DFT results

| Formula | Case | Theory | Remark | Result |
|---|---|---|---|---|
| amorphous HfO2 film surface with an areal OH density of 6.7/nm² | tetrakis(dimethylamido)hafnium adsorbed on a full inhibitor layer of CF3C2H4SH (bound by CF3C2H4SH + OH* → C3H4SF3* + H2O; 3.3 per nm²), surface cell area 1.19 nm², p = 10 Pa | transition-state theory on r2SCAN+rVV10 | not checked against measurements; one patch of a glass that a learned potential made; with estimated vibrations | log10 θ_mol,eq (fractional, non-reactive) at 250 °C -8.4 |
| bare C54-TiSi2(001) | MoCl5 adsorbed on a full inhibitor layer of bis(dimethylamino)dimethylsilane (bound by SiMe2(NMe2)2 → SiC4H12N* + C2H6N*; 1.3 per nm²), less one molecule per cell,, 1.57 nm² cell | transition-state theory on optB88-vdW//r2SCAN+rVV10 | not checked against measurements; its electronic state is in doubt; the slab has a lower form; with estimated vibrations | Arrhenius desorption activation energy of the intact molecule at 400 °C 7.31 eV; log10 k_des (k_des in s⁻¹) for desorption of the intact molecule at 250 °C -51.1; log10 k_des (k_des in s⁻¹) for desorption of the intact molecule at 400 °C -35.4; log10 k_des (k_des in s⁻¹) for desorption of the intact molecule at 550 °C -25.4 |
| clean Mo(110) | reaction MoF6 → MoF5* + F* at a full inhibitor layer of butanal (bound by butanal → C4H7O* + ½ H2; 5.9 per nm²), less one molecule per cell,, 1.54 nm² periodic slab model | r2SCAN+rVV10 | other bonds change too; the inhibitors move aside, over an unknown barrier | transition-state Mo-F distance of the reacting pairs, shorter of the two 2.11 Å; longer reacting Mo-F distance at the transition state 2.75 Å; reacting Mo-Mo distance at the TS 3.27 Å |
| clean Pt(111) | reaction Ru(cymene)(chd) → C16H21Ru* + H* (by C-H scission; Ru(cymene)(chd) = (1,3-cyclohexadiene)(p-cymene)ruthenium), surface cell area 1.07 nm², p = 10 Pa | transition-state theory on rev-vdW-DF2//r2SCAN+rVV10 | this method missed its lab check on sticking probabilities; a higher saddle may lie on the way; assumes that the H is carried off; crowded by its periodic images; its electronic state is in doubt; the adsorbed molecule has a nearly broken bond | log10 of net reaction events per site per second at 150 °C, disregarding competing reactions 2.6; log10 of net reaction events per site per second at 250 °C, disregarding competing reactions 4.0; log10 of net reaction events per site per second at 350 °C, disregarding competing reactions 4.1; log10 of net reaction events per site per second at 450 °C, disregarding competing reactions 4.0 |
| clean TiN(100) | MoCl5 adsorbed on a full inhibitor layer of acetone (bound by acetone → C3H5O* + ½ H2; 3.4 per nm²), 1.78 nm² periodic slab model | r2SCAN+rVV10 | not checked against measurements | adsorption energy for molecular (undissociated) adsorption, negative if favourable -2.95 eV |
| a-Si2N2O (NH2: 1.7 nm⁻², OH: 3.4 nm⁻², NH: 3.4 nm⁻²) | reaction N-H* + Ru(EtCp)2 → N-Ru(EtCp)* + EtCpH (Ru(EtCp)2 = bis(ethylcyclopentadienyl)ruthenium) at a full inhibitor layer of (dimethylamino)trimethylsilane (bound by SiMe3(NMe2) + H* → SiC3H9* + C2H7N; 2.5 per nm²), less one molecule per cell,, surface cell area 1.18 nm², p = 10 Pa | transition-state theory on optB88-vdW//r2SCAN+rVV10 | not checked against measurements; its edge-sharing tetrahedra may be unusually reactive; one patch of a glass that a learned potential made; the slab has a lower form; with estimated vibrations | log10(k/s⁻¹) from the adsorbed state at 250 °C -12.0 |
| amorphous SiO2 with 4.1 OH per nm² | reaction Ru(tmm)(CO)3 → Ru(tmm)(CO)2* + CO (Ru(tmm)(CO)3 = tricarbonyl(trimethylenemethane)ruthenium) at a full inhibitor layer of phenylphosphonic acid (bound by PhPO3H2 + OH* → PC6H6O3* + H2O; 3.4 per nm²), 1.45 nm² cell, gas at 10 Pa | transition-state theory on r2SCAN+rVV10 | not checked against measurements; from a constrained structure, not a true saddle; one patch of a glass that a learned potential made; the slab has a lower form; with estimated vibrations | base-10 logarithm of the Arrhenius A factor for reaction from the adsorbed precursor state in s⁻¹ at 250 °C 11.9; log10(k/s⁻¹) from the adsorbed state at 250 °C -48.1 |
| clean NiSi(010) (Pnma setting, b the shortest axis) | reaction MoCl5 → MoCl4* + Cl* at a full inhibitor layer of (dimethylamino)trimethylsilane (bound by SiMe3(NMe2) → SiC5H14N* + ½ H2; 0.9 per nm²), surface cell area 1.13 nm², p = 10 Pa | transition-state theory on r2SCAN+rVV10 | not checked against measurements; an unconfirmed saddle; the product can fall back, so it assumes a further step that takes 1 s; the slab has a lower form; with estimated vibrations | log10 of net reaction events per site per second at 250 °C, disregarding competing reactions -0.8; log10 of net reaction events per site per second at 400 °C, disregarding competing reactions -0.6; log10 of net reaction events per site per second at 550 °C, disregarding competing reactions -0.5 |